Computed values

We ran r2SCAN on r2SCAN+rVV10 geometries on a C atom (in C9H15Pt; bonded to H, 2 C and Pt; one of 2 alike) of the adsorbed product of the step Pt(MeCp)Me3 → C9H15Pt* + H* (Pt(MeCp)Me3 dissociates at a C-H bond of the ring's methyl) on bare Ir(111) (coverage 0.98 per nm²) (remark: the product may have lower forms) and found that its Bader charge on C in the ground state is -0.16 e, its final-state Bader charge of C, including the core-hole charge is -1.23 e and its increase in the adsorbate's Bader electron population with the core hole (an overestimate of the charge transfer) is 0.74.

We ran r2SCAN on r2SCAN+rVV10 geometries on a C atom (in C4H10AlO; bonded to 3 H and Al) of reacted AlMe2(OiPr) (split into C4H10AlO (on Mo and O) and CH3 (on Mo)) on Mo(110) surface with a 1/2 ML (2×1) oxygen overlayer in threefold sites (0.89 nm⁻² coverage) (remark: other products may be lower; the hole is probably overscreened in this small cell) and found that its final-state Bader charge of C, including the core-hole charge is -1.37 e and its increase in the adsorbate's Bader electron population with the core hole (an overestimate of the charge transfer) is 0.31.

When a C atom (bonded to 2 H and 2 C; level with the adsorbate-free surface's top heavy atom) of intact adsorbed BuSH on amorphous HfO2 with 6.7 OH per nm² (coverage 0.84 per nm²) is calculated with r2SCAN on r2SCAN+rVV10 geometries (remark: one small patch, and a learned potential made the glass), the Bader charge on C in the ground state is 0.04 e, the final-state Bader charge of C, including the core-hole charge is -1.08 e and the increase in the adsorbate's Bader electron population with the core hole (an overestimate of the charge transfer) is 0.08.

We ran r²SCAN on a C_Si center in 4H-carborundum (4H host, defect of charge 0 at the Si site having 4 C atoms between 1.88 and 1.89 Å away) and found that its q_Bader(C) for one atom 0.0 Å from the defect center is 0.09 e, its ⟨q_Bader⟩ over 4 C atoms at 1.7 Å from the defect centre is -2.00 e, its ⟨q_Bader⟩ over 11 Si atoms at 3.0 Å from the defect centre is 2.71 e, its q_Bader(C) for one atom 3.2 Å from the defect center is -2.74 e, its ⟨q_Bader⟩ over 2 C atoms at 4.7 Å from the defect centre is -2.71 e and its q_Bader(Si) for one atom 5.1 Å from the defect center is 2.75 e.

We ran r2SCAN on r2SCAN+rVV10 geometries on a C atom (bonded to 3 H and Al) of intact adsorbed AlMe3 on clean TiN(100) (0.86 nm⁻² coverage) (remark: the hole is probably overscreened in this small cell) and found that its final-state Bader charge of C, including the core-hole charge is -1.39 e and its increase in the adsorbate's Bader electron population with the core hole (an overestimate of the charge transfer) is 0.40.

When a C atom (bonded to 2 O and C) of intact adsorbed acetic acid on bare Rh(111) (coverage 1.01 per nm²) is calculated with r2SCAN on r2SCAN+rVV10 geometries, the Bader charge on C in the ground state is 1.58 e, the final-state Bader charge of C, including the core-hole charge is 0.36 e and the increase in the adsorbate's Bader electron population with the core hole (an overestimate of the charge transfer) is 0.90.

We ran r²SCAN on the Zr_Si-C_O complex in alpha-quartz silicon(IV) oxide (space group #154) (charge +2, atom: C with 1 O at 1.27 Å, 1 Si at 1.91 Å and 1 Zr at 2.24 Å, part of the defect) and found that its ground-state Bader charge of C is -0.05 e.

We ran r2SCAN on r2SCAN+rVV10 geometries on a C atom (bonded to H, O and C) of intact adsorbed benzaldehyde on adsorbate-free Cu(111) (1.14 nm⁻² coverage) and found that its Bader charge on C in the ground state is 0.79 e, its final-state Bader charge of C, including the core-hole charge is -0.44 e and its increase in the adsorbate's Bader electron population with the core hole (an overestimate of the charge transfer) is 0.95.